film of NbRu(101) on Ba3In2O6(001) by r²SCAN+rVV10 with HSE06 band edges (remark: this method failed a lab check: a barrier's change between two metals on one substrate) => n-type Schottky barrier 0.0171 eV, p-type Schottky barrier 2.10 eV
film of PtCoO2(0001) on Si2CN4(100) by r²SCAN+rVV10 with HSE06 band edges (remark: this method failed a lab check: a barrier's change between two metals on one substrate) => n-type Schottky barrier 3.34 eV, p-type Schottky barrier 2.43 eV
film of tetragonal MoO2(100) on cubic GeTe(111) by r²SCAN+rVV10 with HSE06 band edges (remark: this method failed a lab check: a barrier's change between two metals on one substrate) => n-type Schottky barrier 0.532 eV, p-type Schottky barrier -0.251 eV
film of ZrC(100) on Ag2GeO3(001) by r²SCAN+rVV10 with HSE06 band edges (remark: this method failed a lab check: a barrier's change between two metals on one substrate) => n-type Schottky barrier -0.0393 eV, p-type Schottky barrier 1.28 eV
MoSi2 contact to GaSb(001) by r²SCAN with HSE06 band edges (remark: this method failed a lab check: a barrier's change between two contacts on one III–V crystal; this method failed a lab check: a barrier's change between two nitrides or other such compounds on Si or Ge) => n-type Schottky barrier 0.518 eV, p-type Schottky barrier 0.0194 eV
film of Au(100) on YSF(10-10) by r²SCAN+rVV10 with HSE06 band edges (remark: this method failed a lab check: a barrier's change between two metals on one substrate) => n-type Schottky barrier 1.36 eV, p-type Schottky barrier 2.18 eV
film of Pd(111) on PdF4(100) by r²SCAN+rVV10 with HSE06 band edges (remark: this method failed a lab check: a barrier's change between two metals on one substrate) => n-type Schottky barrier 1.04 eV, p-type Schottky barrier 1.92 eV
film of FeCo(110) on AgCoO2(10-10) by r²SCAN+rVV10 with HSE06 band edges (remark: this method failed a lab check: a barrier's change between two metals on one substrate) => n-type Schottky barrier 1.38 eV, p-type Schottky barrier 1.42 eV
film of Ta(110) on hexagonal GaN(11-20), lattice match 2 by r²SCAN+rVV10 with HSE06 band edges (remark: this method failed a lab check: a barrier's change between two metals on one substrate) => n-type Schottky barrier 0.670 eV, p-type Schottky barrier 2.53 eV
film of SiTe2(01-11) on Sb2S3(100) by r²SCAN+rVV10 with HSE06 band edges (remark: this method failed a lab check: a barrier's change between two metals on one substrate) => n-type Schottky barrier 0.843 eV, p-type Schottky barrier 0.942 eV
Sn(100) on SrO(110) (rock salt structure) by r²SCAN+rVV10 with HSE06 band edges => n-type Schottky barrier 1.14 eV
Zn on CdS(10-10) by r²SCAN with HSE06 band edges (remark: this method failed a lab check: a barrier's change between two contacts on one III–V crystal; this method failed a lab check: a barrier's change between two nitrides or other such compounds on Si or Ge) => n-type Schottky barrier 0.247 eV, p-type Schottky barrier 1.92 eV